Compound	Symmetry	Case	Method	Atomic volume [Å3/atom]
monoclinic CdSbO2F	P2_1/m	+1% biaxial strain in the (100) plane	HSE06+D3(BJ)	15
hexagonal MgV4AlC2	P-6m2	-	vdW-DF-C09	12
In3GaPSb3	Pm	-	HSEsol	30
Ga4AlN3As2	Imm2	-	r2SCAN meta-GGA	15